Computed values

When MgAu(SeO3)2 (C2/m) is calculated with r²SCAN, the average Bader volume of Mg is 4.8 Å3, the average Bader volume of Au is 21.8 Å3, the average Bader volume of Se is 16.2 Å3 and the average Bader volume of O is 14.9 Å3.
When NiRhO4 (Cmmm) is calculated with r2SCAN+U, the average Bader volume of Ni is 7.5 Å3, the average Bader volume of Rh is 10.0 Å3 and the average Bader volume of O is 10.4 Å3.